{"compound": "Cd3Zn2STe4", "space_group": "R3m", "method": "Stillinger-Weber (force field)", "remark": "without LO-TO splitting", "ω_max(Γ) [cm-1]": 399}
{"compound": "Li7P", "space_group": "Fm-3m", "method": "PBEsol", "remark": "without LO-TO splitting", "ω_max(Γ) [cm-1]": 443}
{"compound": "Mg4PdAl", "space_group": "I422", "method": "PET-OMAD-S (machine-learned potential)", "remark": "without LO-TO splitting", "ω_max(Γ) [cm-1]": 330}
{"compound": "MgAg2SiSe4", "space_group": "I-42m", "system": "ε = +3% along [001], all other strain components zero", "method": "HSE06", "remark": "without LO-TO splitting", "ω_max(Γ) [cm-1]": 416}
{"compound": "B3N2P", "space_group": "I-4m2", "system": "at 12 GPa", "method": "PET-MAD-S 1.6 (machine-learned potential)", "remark": "without LO-TO splitting", "ω_max(Γ) [cm-1]": 1094}
{"compound": "B1 yttrium(III) nitride", "system": "uniaxially strained by -3% along [001]", "method": "PET-OMAD-S (machine-learned potential)", "remark": "without LO-TO splitting", "ω_max(Γ) [cm-1]": 340}
{"compound": "Sn3SiGe4", "space_group": "Amm2", "system": "(100) biaxial strain, ε = +0.5%", "method": "GFN1-xTB (tight binding)", "remark": "without LO-TO splitting", "ω_max(Γ) [cm-1]": 356}
{"compound": "LiBaSrO6I", "space_group": "R3", "method": "PBEsol", "remark": "without LO-TO splitting", "ω_max(Γ) [cm-1]": 701}